r2SCAN ΔSCF on r2SCAN+rVV10 geometries gives a Cl atom (bonded to Si; accepting an H bond from O) of intact adsorbed SiH2Cl2 on hydroxylated wurtzite ZnO(0001), with 5.6 bridging OH per nm² (coverage 0.92 per nm²) (remark: not checked against measurements; the slab has an unscreened polarization field; at best metastable, as a reacted form is lower; a bond of the surface opens) a Cl 2p3/2 core-electron binding energy shift (ΔCEBE) relative to Cl bound to Si in an isolated SiH₂Cl₂ molecule of -4.96 eV, a Cl 2p3/2 binding-energy shift excluding final-state relaxation, relative to Cl bound to Si in gaseous SiH₂Cl₂ of -3.37 eV and a final-state term of ΔBE(Cl 2p3/2) vs. gas-phase SiH₂Cl₂ (reference Cl bonded to Si) of -1.59 eV.

r2SCAN ΔSCF on r2SCAN+rVV10 geometries gives a Cl atom (in Cl4Mo; bonded to Mo, and to Ni of the surface; one of 2 alike) of the adsorbed product of the step MoCl5 → MoCl4* + Cl* on pristine Ni(111) (coverage 1.20 × 10¹⁴ cm⁻²) (remark: not checked against measurements; the product may have lower forms) a Cl 2p3/2 binding energy shift relative to Cl bonded to H in gas-phase HCl (work function of the adsorbate-free surface added) of -4.05 eV, a Cl 2p3/2 BE shift, initial-state part (adsorbate-free surface WF added, reference: Cl bonded to H in gas-phase HCl) of 0.16 eV and a Cl 2p3/2 BE shift due to final-state effects, referenced to Cl bound to H in HCl vapor (WF of the adsorbate-free surface added to the BE) of -4.21 eV.

r2SCAN ΔSCF on r2SCAN+rVV10 geometries predicts that a Cl atom (bonded to Al, and to Ru of the surface; one of 2 alike) of intact adsorbed AlMeCl2 on (0001) face of ruthenium with 25% of its hcp hollows filled by oxygen in a 2×2 superstructure (coverage 0.99 × 10¹⁴ cm⁻²) (remark: not checked against measurements) has a core-level Cl 2p3/2 binding-energy shift (relative to Cl bonded to Al in gaseous AlMeCl2, after adding the adsorbate-free surface's work function) of -1.86 eV, an initial-state part of the Cl 2p3/2 shift (relative to Cl bonded to Al in gaseous AlMeCl2, after adding the adsorbate-free surface's work function) of 0.89 eV and a final-state (screening) part of the Cl 2p3/2 shift (relative to Cl bonded to Al in gaseous AlMeCl2, after adding the adsorbate-free surface's work function) of -2.75 eV.

PBEsol ΔSCF on r2SCAN+rVV10 geometries predicts that a Cl atom (bonded to Cl; accepting an H bond from N) of intact adsorbed Cl2 on aminated (001) surface of monoclinic HfO₂ with 3.8 bridging NH₂ and 3.8 bridging OH groups per nm² (coverage 0.95 × 10¹⁴ cm⁻²) (remark: not checked against measurements; the surface is metastable, as it has a lower form; at best metastable, as a reacted form is lower; a bond of the surface opens) has a chemical shift ΔEb of the chlorine 2p3/2 binding energy relative to chlorine bonded to chlorine in Cl₂ vapour of -5.87 eV.

r2SCAN ΔSCF on r2SCAN+rVV10 geometries gives a Cl atom (bonded to Ta, and to Mg of the surface; one of 4 alike) of intact adsorbed TaCl5 on pristine MgO (100) facet (coverage 0.71 × 10¹⁴ cm⁻²) (remark: not checked against measurements; a bond of the surface opens) a Cl 2p3/2 CLS relative to gas-phase TaCl₅ (Cl bonded to Ta, averaged over 5 atoms) of -2.35 eV, an initial-state part of the Cl 2p3/2 BE shift, referenced to Cl bonded to Ta in gaseous TaCl₅, mean over 5 such atoms of -1.52 eV and a CLS_FS of Cl 2p3/2 with respect to Cl bonded to Ta in gaseous TaCl₅, a mean over 5 such atoms of -0.83 eV.

r2SCAN ΔSCF on r2SCAN+rVV10 geometries gives a Cl atom (bonded to Hf, and to Mo of the surface) of intact adsorbed HfCp2Cl2 on Mo(110) with half a monolayer of O adsorbed at three-fold hollows in a (2×1) pattern (coverage 0.89 × 10¹⁴ cm⁻²) (remark: not checked against measurements) a core-level Cl 2p3/2 binding-energy shift (relative to Cl bonded to Hf in gaseous HfCp2Cl2, after adding the adsorbate-free surface's work function) of -0.30 eV, an initial-state part of the Cl 2p3/2 shift (relative to Cl bonded to Hf in gaseous HfCp2Cl2, after adding the adsorbate-free surface's work function) of 1.93 eV and a final-state (screening) part of the Cl 2p3/2 shift (relative to Cl bonded to Hf in gaseous HfCp2Cl2, after adding the adsorbate-free surface's work function) of -2.23 eV.

PBEsol ΔSCF on r2SCAN+rVV10 geometries gives a Cl atom (bonded to Si; one of 6 alike) of intact adsorbed Si2Cl6 on (NH₂ + H)/Si(100)-(2×1) (one pair per dimer, all NH₂ on one side of the row) (coverage 0.85 × 10¹⁴ cm⁻²) (remark: not checked against measurements) a Cl 2p3/2 core-electron binding energy shift (ΔCEBE) relative to Cl bound to Si in an isolated Si₂Cl₆ molecule of -2.96 eV.

r2SCAN ΔSCF on r2SCAN+rVV10 geometries predicts that a Cl atom (in Cl2Ta; bonded to Ta) of the adsorbed product of the step O-H* + (O)2TaCl3* → (O)3TaCl2* + HCl (earlier: TaCl5 binds at O-H and loses Cl as HCl, then the grafted group loses Cl as HCl to another O-H) on non-crystalline SiO₂ carrying 4.1 OH per nm² of surface (coverage 0.69 × 10¹⁴ cm⁻²) (remark: not checked against measurements; one small patch, and a learned potential made the glass; the surface is metastable, as it has a lower form; the product may have lower forms) has a Cl 2p3/2 CLS relative to gas-phase TaCl₅ (Cl bonded to Ta, averaged over 5 atoms) of -0.22 eV, an initial-state part of the Cl 2p3/2 BE shift, referenced to Cl bonded to Ta in gaseous TaCl₅, mean over 5 such atoms of 0.21 eV and a CLS_FS of Cl 2p3/2 with respect to Cl bonded to Ta in gaseous TaCl₅, a mean over 5 such atoms of -0.43 eV.